Computed values

HgSiF₆ (R3̄, no. 148) was studied in PBEsol+D3, where its calculated smallest direct gap equals 3.462 eV.

Within DFT (r2SCAN), SnPbSSe (Cm, no. 8) is found to have a lowest zone-center optical phonon frequency (negative if imaginary) of 36.33 cm-1.